TaFeGe(101) surface (Pnma)
functional: r²SCAN
work function: 4.33 eV

Mn₅Co₆Al(100) surface (Cmmm)
functional: r²SCAN
work function: 4.45 eV

Zr₅TiN₆(21-30) surface (P6₃/mcm)
functional: r²SCAN
work function: 3.04 eV

Sc3Ni3Al (Cmcm), (114) surface, no spin
functional: r²SCAN
work function: 3.83 eV

Fe₂Pt(103) surface (I4/mmm)
functional: r²SCAN
work function: 4.77 eV

CaAu (Cmcm), (150) surface
functional: r²SCAN
work function: 2.95 eV

Nd₂Al₃Si(30-31) surface (P6/mmm)
functional: r²SCAN
work function: 3.57 eV

V3Ga2N (P4132), (110) surface
functional: r²SCAN
work function: 4.39 eV

W4MoO12 (C2/m), (001) surface
functional: r²SCAN
work function: 4.19 eV

TaReSi (Ima2), (110) surface
functional: r²SCAN
work function: 4.25 eV

FeCo₆(40-1) surface (C2/m)
functional: r²SCAN
work function: 4.85 eV

ZrTaP(210) surface (Pnma)
functional: r²SCAN+rVV10
work function: 4.05 eV